Calculated properties

At the r²SCAN level, LiTi2Tc (Fm-3m) shows a mass per unit volume of 5.59 g/cm³, a formation energy ΔE_cp relative to the most competing phases of 163 meV per atom, a cohesive energy of 4.44 eV per atom and a total DOS at the Fermi energy of 1.00 per eV per atom.
At the r2SCAN+U level, Li₆Mn₃Sn₅O₁₆ (No. 1) shows a mass per unit volume of 5.30 g/cm³ and a formation energy ΔE_cp relative to the most competing phases of 41 meV per atom.
According to PBE, Ca₂AsH (No. 166) has a mass per unit volume of 2.80 g/cm³ and a cohesive energy of 3.05 eV per atom.
According to r2SCAN+rVV10, Na₂RuIrO₆ (No. 14) has a mass per unit volume of 6.88 g/cm³, a formation energy ΔE_cp relative to the most competing phases of 52 meV per atom, a cohesive energy of 4.65 eV per atom and a total DOS at the Fermi energy of 0.33 per eV per atom.
At the r²SCAN level, Ba2PbV2O8 (R-3m) shows a mass per unit volume of 5.85 g/cm³, a formation energy ΔE_cp relative to the most competing phases of 25 meV per atom and a cohesive energy of 5.76 eV per atom.
At the r2SCAN+rVV10 level, KBeF3 (Pnma) shows a mass per unit volume of 2.51 g/cm³, a formation energy ΔE_cp relative to the most competing phases of 4 meV per atom and a cohesive energy of 4.90 eV per atom.
According to r2SCAN+rVV10, ThSbTe (No. 129) has a mass per unit volume of 8.94 g/cm³, a formation energy ΔE_cp relative to the most competing phases of -50 meV per atom, a cohesive energy of 5.11 eV per atom and a total DOS at the Fermi energy of 0.41 per eV per atom.
According to r²SCAN, SiNH (No. 29) has a mass per unit volume of 2.01 g/cm³, a formation energy ΔE_cp relative to the most competing phases of 7 meV per atom and a cohesive energy of 4.67 eV per atom.
According to PBE+U, Mn₅Nb₂O₁₂ (No. 148) has a mass per unit volume of 4.92 g/cm³.
According to r2SCAN+U, Ba2Ni3Te2O12 (R3) has a mass per unit volume of 5.42 g/cm³.
At the r²SCAN level, Ca₃Au₂In (No. 65) shows a mass per unit volume of 6.96 g/cm³, a formation energy ΔE_cp relative to the most competing phases of 26 meV per atom, a cohesive energy of 3.32 eV per atom and a total DOS at the Fermi energy of 0.52 per eV per atom.
At the r²SCAN level, TiPtAs (Pnma) shows a mass per unit volume of 11.10 g/cm³, a formation energy ΔE_cp relative to the most competing phases of 181 meV per atom, a cohesive energy of 5.17 eV per atom and a total DOS at the Fermi energy of 0.29 per eV per atom.